DFT results

- CH$_{3}$OH adsorbate on Ru(10$\bar{1}$5) predosed with 1.2 dmpd per square nanometre, 1.69 nm² cell, dmpd: 2,4-dimethylpentadienyl: RPBE//rev-vdW-DF2 (remark: the same calculation in rev-vdW-DF2 missed its lab check on clean surfaces; the clean surface's cell may differ in width) E$_{ads}$ − E$_{ads}$(clean surface), positive if weaker 0.08 eV
- MoO2(acac)2 adsorbed on Mo(110) precovered with 9.1 NH per nm², 1.75 nm² cell, acac: acetylacetonate: rev-vdW-DF2 (remark: this method missed its lab check on clean surfaces; the layer rearranges into a higher form than its reference, and a lower one may exist; an adsorbed state may be short-lived; the layer has a lower arrangement that the search missed) E$_{ads}$ − E$_{ads}$(clean surface), positive if weaker 1.17 eV
- SiHI2 adsorbed on Co/Si-terminated CoSi(100) precovered with 3.2 Me-amd per nm², 1.56 nm² cell, Me-amd: N,N'-dimethylacetamidinate: rev-vdW-DF2 (remark: this method missed its lab check on clean surfaces; the layer has a lower arrangement that the search missed; the clean surface's cell may differ in width) E$_{ads}$ − E$_{ads}$(clean surface), positive if weaker 1.38 eV
- HCOO on (211)-oriented rhodium with a preadsorbed MeCp density of 1.7 × 10¹⁴ cm⁻², A = 1.78 nm²: r2SCAN+rVV10//rev-vdW-DF2 (remark: the same calculation in rev-vdW-DF2 missed its lab check on clean surfaces; the layer has a lower arrangement that the search missed; the slab's lower magnetic state isn't used; the clean surface's cell may differ in width) E$_{ads}$ − E$_{ads}$(clean surface), positive if weaker -0.12 eV
- H$_{2}$ on Me-amd-precovered Ir(111) (2.5 Me-amd/nm²), 1.61 nm² cell, Me-amd: N,N'-dimethylacetamidinate: r2SCAN+rVV10//rev-vdW-DF2 (remark: the same calculation in rev-vdW-DF2 missed its lab check on clean surfaces; the clean surface's cell may differ in width) E$_{ads}$ − E$_{ads}$(clean surface), positive if weaker -0.04 eV
- Si$_{2}$Cl$_{6}$ at the Si-terminated (111) surface of CoSi$_{2}$ precovered by 0.7 iPr-dad per nm², 1.49 nm² cell, iPr-dad: 1,4-diisopropyl-1,4-diazabutadiene: r2SCAN+rVV10//rev-vdW-DF2 (remark: the same calculation in rev-vdW-DF2 missed its lab check on clean surfaces; the clean surface's cell may differ in width) E$_{ads}$ − E$_{ads}$(clean surface), positive if weaker -0.19 eV
- atomic H adsorbed on Al/Ni-terminated NiAl(110) precovered with 1.2 iPr-dad per nm², 1.64 nm² cell, iPr-dad: 1,4-diisopropyl-1,4-diazabutadiene: r2SCAN+rVV10//rev-vdW-DF2 (remark: the same calculation in rev-vdW-DF2 missed its lab check on clean surfaces; the clean surface's cell may differ in width) E$_{ads}$ − E$_{ads}$(clean surface), positive if weaker 0.01 eV
- Al(C2H5)3 adsorbed on Al-terminated RuAl(100) precovered with 1.9 dmbd per nm², 1.61 nm² cell, dmbd: 2,3-dimethylbutadiene: optB88-vdW//rev-vdW-DF2 (remark: the same calculation in rev-vdW-DF2 missed its lab check on clean surfaces; the clean surface's cell may differ in width) E$_{ads}$ − E$_{ads}$(clean surface), positive if weaker 0.64 eV